Computed values

Task: estimate the RPBE result for S at the Cu/TiN coincidence phase boundary with (111) planes facing each other and Ti-terminated TiN (one solute atom per 0.66 nm², matched at 4:3 surface cells, rotated by 30°, TiN strained by -2.4% and -2.4%) (remark: the same calculation in r2SCAN missed its lab check; an idealized interface, with no sites tried inside the TiN; the conductor would break within itself first).
Answer: Rice-Wang change in work of separation per solute atom, solute on the TiN fracture surface (negative if embrittling) -3.03 eV

Task: estimate the r2SCAN+rVV10 result for the reaction Hf(NMe2)4 → Hf(NMe2)3* + NMe2* (Hf(NMe2)4 = tetrakis(dimethylamido)hafnium) on amorphous MoO₃ with an OH density of 4.1 nm⁻², as a model of native Mo oxide (1.46 nm² cell) (remark: not checked against measurements; one patch of a glass that a learned potential made).
Answer: reaction energy from the separated reactants to the adsorbed products -3.20 eV

Task: estimate the r2SCAN+rVV10 result for the reaction H* + H* → H2(g) (recombinative desorption) at the two atoms of one dimer (Si-H and Si-H) on otherwise clean Si(001)-2×1, strained by −1.5% in its plane (2.29 nm² cell).
Answer: transition-state interatomic distance of the H–H bond made in the reaction 1.00 angstrom, R(Si-H) in the transition-state geometry, shorter of the two bonds broken 1.66 angstrom, TS bond length of the longer of the two Si–H bonds that are cleaved 2.03 angstrom and lower bound on ν‡ (imaginary mode, absolute value) 934 cm⁻¹

Task: estimate the DD-r2SCAN result for a Co interstitial defect (Coᵢ) in GaN (gallium mononitride) (net spin 3 μB at charge +2 and 2 μB at charge +1).
Answer: (2+/+) CTL above the VBM 1.34 eV and (2+/+) CTL below the CBM 2.35 eV

Task: estimate the harmonic transition-state theory on r2SCAN+rVV10//rev-vdW-DF2 result for the reaction cyclo[CCHCHCHCHCH]* → CHCHCHCHCCH* on Mo(111) (remark: the same calculation in rev-vdW-DF2 missed its lab check on barriers).
Answer: log10(kf/s⁻¹) at 200 °C 7.4, log10(kf/s⁻¹) at 300 °C 8.4, log10(kf/s⁻¹) at 400 °C 9.2 and log10 of the reverse rate constant in s⁻¹ at 300 °C 3.5

Q: What does LAK on r2SCAN geometries give for an O atom (bonded to 3 In at 2.10 to 2.17 Å) in amorphous 5:1:6 indium-gallium-zinc oxide (defect-free, quenched sample 4) (remark: such values missed their lab check; a learned potential made the glass)?
A: The C_Q(¹⁷O) is 3.27 MHz.

Task: estimate the harmonic transition-state theory on RPBE//rev-vdW-DF2 result for the dissociation of adsorbed RuO₄ into adsorbed RuO₃ and O on NH-precovered Ru(0001) (5.9 NH per nm²) (1.02 nm² cell) (remark: may be too fast, as any rise to the separated fragments isn't counted).
Answer: log₁₀ of the reaction probability per gas-surface collision at 300 °C, without blocking by the layer 0.0

Task: estimate the B3LYP-D4/C-PCM result for the fourth transition state in the aqueous cleavage of the Zr-O bond of Zr(OH)2F-OZr(OH)3 (a cluster model of ZrO2) by HF with H3O⁺ (3 further explicit waters, etchant at 1 mol/L, its parts already together, a path on which the metal first binds the new group; at this point: Zr-O breaks).
Answer: r(Zr–O_leaving) 3.098 angstrom and absolute value of the imaginary frequency 113 cm⁻¹

Task: estimate the r2SCAN+rVV10 result for the reaction pyrrole → NC4H4* + H* (by N-H scission) on clean (111) surface of copper (0.88 nm² cell) (remark: not checked against measurements).
Answer: energy change from isolated reactants to adsorbed products, surface annealed -0.85 eV

Task: estimate the DFT-r2SCAN result for Zr₃O (P6₃22) (r2SCAN structure).
Answer: average Fermi velocity 2.57 ×10⁵ m/s

Q: What does PBEsol on HSE06 geometries give for a C interstitial defect (Cᵢ) in beta-trisilicon tetranitride (charge +3, spin 1/2, about Cs symmetry, nucleus: Si with 4 N at 1.72 to 1.75 Å, 4.32 Å from the atom with the most spin)?
A: The spin density integrated over the atom's Voronoi cell is 0.007 electrons.

Task: estimate the r2SCAN+rVV10 result for the removal of one surface atom as H2O(g) on hydroxylated monoclinic HfO2(-111), with 2.3 terminal OH and 2.3 bridging OH per nm², after adsorbing 3.1 HF per nm² (1.31 nm² cell) (remark: not checked against measurements; an upper bound).
Answer: E_rem, lowest value among the sites found, any ligands sourced from the surface 1.19 eV

Task: estimate the r2SCAN with HSE06 band edges result for Si-site P (P_Si) in Si₂CN₄ (silicon carbodiimide nitride) (Aea2) (remark: the host's gap may be too narrow; this method missed its lab check).
Answer: (+/−) CTL above the VBM 3.75 eV and (+/−) CTL below the CBM 2.02 eV

Task: estimate the DFT (LDA) result for tetragonal (P42/nmc) HfO2 with La on 6.25% of the cation sites and compensating vacancies on 1.56% of the O sites (clamped to the polar phase's (001) plane at -1% biaxial strain, in its own lowest orientation, one quasi-random Hf30La2O63 cell) (remark: not checked against measurements; the tetragonal cell is distorted, and is tetragonal only on average).
Answer: ε∞ (mean) 5.13

Q: What does DFT-r2SCAN give for an O atom (bonded to 3 Ga; 3.40 Å from the defect) at interstitial H (charge -1; as H on metal; nearest metals Ga at 1.5 Å, Ga at 2.9 Å, Ga at 2.9 Å, Ga at 3.0 Å and Ga at 3.3 Å) in amorphous Ga2O3 (remark: not checked against measurements; a learned potential made the glass; usually not the lowest form at this charge; without the cell's charged background, about 0.2 eV higher per unit of positive charge; with the core hole its sign may differ)?
A: The O 1s XPS binding energy shift (initial-state approximation) referenced to the mean of all O sites in the defect-free film is -0.31 eV and the initial-state ΔBE(O 1s) vs. the same atom without the defect is -0.30 eV.

Q: What does rev-vdW-DF2 give for Si in place of one Ta atom 4.6 Å below the Ta(110) surface (remark: this method missed its lab check on pure metals)?
A: The reaction energy ΔE for host + Si(s) → Si-substituted host + Ta(s) is -0.54 eV.

Q: What does transition-state theory on CCSD(T)//PBE0-D3(BJ) give for the gas-phase reaction WBr4 + NH3 → WBr3(NH2) + HBr (remark: not checked against measurements; the barrier from the reactants' complex may be much higher)?
A: The log10(k′/s⁻¹), with k′ the pseudo-first-order rate constant at 100 Pa co-reactant and 200 °C is -3.1, the log10(k′/s⁻¹), with k′ the pseudo-first-order rate constant at 100 Pa co-reactant and 300 °C is -1.9 and the log10(k′/s⁻¹), with k′ the pseudo-first-order rate constant at 100 Pa co-reactant and 400 °C is -1.1.

Q: What does ωB97X-D3(BJ) give for gaseous c-C5F10⁺ (doublet, cation of: decafluorocyclopentane)?
A: The ZPVE is 1.640 eV.

Task: estimate the r2SCAN+rVV10//PBE0-D3(BJ) result for the gas-phase reaction Al(CH3)2Cp → Al(CH3) + cyclo[CH(CH3)CHCHCHCH] (remark: the same calculation in ωB97M-V missed its lab check on main-group barriers).
Answer: ΔH‡ at 298 K for one step 296.9 kJ/mol

Task: estimate the DFT-r2SCAN result for CoSi₂ (cobalt disilicide) (Fm3̄m) (fluorite-type structure, under a constant hydrostatic tension of 2 GPa, in tension along [100], other stresses relaxed, stress and strain counted from the hydrostatic state) (remark: run without spin, though a magnetic state lies lower at the highest stress; past the first instability in r2SCAN).
Answer: lateral strain normal to both the tensile axis and [010] at 30% elongation -7.6 %, lateral strain normal to both the tensile axis and [010] at 32.5% elongation -7.9 %, lateral strain normal to both the tensile axis and [010] at 35% elongation -8.2 %, lateral strain normal to both the tensile axis and [010] at 37.5% elongation -8.4 %, lateral strain normal to both the tensile axis and [010] at 40% elongation -8.6 % and lateral strain normal to both the tensile axis and [010] at 42.5% elongation -8.9 %

Q: What does r2SCAN + T-matrix and Boltzmann transport give for In-site Ti (Ti_In) in ZnInGaO₄ (IGZO) (R3m) (ordered model, charge +1, no free-carrier scattering, 1e20 defects/cm³) (remark: this method missed its lab check on dopants that give free carriers; the defect's scattering is probably a little low; the change in the bonds probably reaches beyond the atoms calculated; the real, disordered material conducts heat much less well)?
A: The average phonon-defect scattering rate at 0.5 THz is 0.011 ns⁻¹, the average phonon-defect scattering rate at 1 THz is 0.15 ns⁻¹, the average phonon-defect scattering rate at 1.5 THz is 0.81 ns⁻¹, the average phonon-defect scattering rate at 2 THz is 2.6 ns⁻¹, the average phonon-defect scattering rate at 3 THz is 45 ns⁻¹ and the average phonon-defect scattering rate at 4 THz is 42 ns⁻¹.

Q: What does r2SCAN+rVV10//rev-vdW-DF2 give for the surface step IrCl(CO)₃* + Zn* → Ir(CO)₃* + ZnCl* on the (111) face of iridium (remark: the same calculation in rev-vdW-DF2 missed its lab check; a lower minimum lies just before the saddle; the top lies below the separated reactants or products)?
A: The activation energy relative to the separately adsorbed reactants is -0.16 eV.

Task: estimate the ωB97X-D3(BJ) result for gaseous FSO3H⁻ (doublet, in loosely held pieces, anion of: fluorosulfonic acid).
Answer: net Hirshfeld charge on the F atom -0.33 e, net Hirshfeld charge on the S atom 0.34 e, Hirshfeld atomic spin population of fluorine 0.00 and Hirshfeld atomic spin population of sulfur 0.46

Q: What does HISS give for a Si dangling bond (backed by three Si, a centre of the Pb family) near the interface of Si₂N₂O on Si(001) (0.8 Å into the Si from interface 1, total charge 0, reaction: Si• + HF → Si-F + H) (remark: one path at one site in one model; the released atom ends up bonded, not free; an end point may not be fully relaxed; the path dips below its start; not checked against measurements)?
A: The energy barrier from the initial state to the transition state is 0.93 eV and the EFS − EIS is -1.20 eV.